Simulation summary

When a stack of SiO2 on Si(001) under 1.5% biaxial tension (interface index 1) is calculated with DFT-r2SCAN (remark: one small model of the interface; the same calculation in HSE06 missed its lab check), the ΔE_v (Si VBM − a-SiO₂ VBM) is 2.94 eV and the conduction band offset (CBO) of amorphous SiO₂ relative to Si, positive if the amorphous SiO₂ CBM is higher is 2.92 eV.

We ran DFT-r2SCAN on a stack of HfO2/SiO2 on Si(001) (model 2) (interface 1, the upper (001) face of Si against SiO2) (remark: one small model of the interface; the same calculation in HSE06 missed its lab check) and found that its ΔE_v (Si VBM − a-SiO₂ VBM) is 3.35 eV and its conduction band offset (CBO) of amorphous SiO₂ relative to Si, positive if the amorphous SiO₂ CBM is higher is 2.26 eV.